CaLaSi2 in Cmcm, constrained to the BaLaSi2 lattice by r2SCAN -> density of states N(E) averaged over approximately E_F ± 0.2 eV 0.530 states/eV per atom
As2Li3Lu in C2/m by PBEsol -> maximum zone-centre phonon frequency ω_max of the modelled cell 475.4 1/cm
SrCaIn4O8 in F-43m, on the lattice of SrCaSc4O8 by r2SCAN+D3(BJ)-ATM -> theoretical minimum direct band gap 2.913 eV
ScNi2Si2 in I4/mmm by r2SCAN -> phonon contribution to the basal-plane electrical resistivity at 300 K 20.96 μΩ-cm, e-ph resistivity at 300 K (I ∥ c) 10.99 μΩ-cm, electron-phonon interaction constant lambda 0.355, electronic MFP λ_e (T = 300 K) 6.466 nm
zinc silicon nitride (ZnSiN2) in P3m1, [11-20] axis strained uniaxially by +1.5% by HSE06 -> theoretical minimum direct band gap 1.977 eV
CuAgTe4O10 in P-1 by HISS -> theoretical bandgap energy 2.12 eV
InO4Rb2Tl in P2/m by PBEsol -> B_0 87 GPa
CrCu4In in F-43m by GAM -> magnetic moment 0.66 Bohr magnetons per atom